First-principles data

| compound | case | theory | remark | result |
|---|---|---|---|---|
| hydroxylated bixbyite In2O3(111), with 3.4 bridging OH per nm² | surface In atom (bonded to 5 O, and to N of the adsorbate; 1.3 Å below the adsorbate-free surface's top heavy atom; one of 2 alike) beside the adsorbed product of the step OH* + NH3 → NH2* + H2O, coverage 0.56 per nm² | r²SCAN ΔSCF on r²SCAN+rVV10 geometries | the product may have lower forms | core-level In 3d5/2 binding-energy shift (relative to the substrate's own line) 0.14 eV; initial-state part of the In 3d5/2 shift (relative to the substrate's own line) 0.05 eV; final-state (screening) part of the In 3d5/2 shift (relative to the substrate's own line) 0.09 eV |
| clean wz-ZnO(10-10) surface | In atom (in C2H6In; bonded to 2 C, and to 2 O of the surface) of the adsorbed product of the step InMe3 → InMe2* + Me*, θ = 0.75 nm⁻² | PBEsol ΔSCF on r²SCAN+rVV10 geometries | not checked against measurements; the product may have lower forms | core-level In 3d5/2 binding-energy shift (relative to In bonded to 3 C in gaseous InMe3) -0.62 eV |
| hydroxylated α-Al2O3(0001), with 15.3 bridging OH per nm² | In atom (bonded to 3 I, and to 3 O of the surface) of intact adsorbed InI3, coverage 0.73 per nm² | HSE06 ΔSCF on r²SCAN+rVV10 geometries | not checked against measurements | core-level In 3d5/2 binding-energy shift (relative to In bonded to 3 I in gaseous InI3) -3.28 eV |
| bare InAs (110) substrate | surface In atom (bonded to 3 As, and to O of the adsorbate; 0.2 Å below the adsorbate-free surface's top heavy atom) beside the adsorbed product of the step H2O → OH* + H* (H2O dissociates at a bond to H), θ = 0.64 nm⁻² | HSE06 ΔSCF on r²SCAN+rVV10 geometries | its lab check passed, but had no case like this; the product may have lower forms | core-level In 3d5/2 binding-energy shift (relative to the substrate's own line) -0.26 eV |